- bare (110)-oriented RuO₂ surface, ordered monolayer of the thiol C18H38S (R-SH → RS* + H*, R = octadecyl, H* on a surface anion), molecules packed at 2.55 per nm², 1 to a cell: BEEF-vdW on rev-vdW-DF2 geometries (remark: not checked against measurements; r2SCAN+rVV10's magnetism here may be an artefact) bare-substrate work function 5.78 eV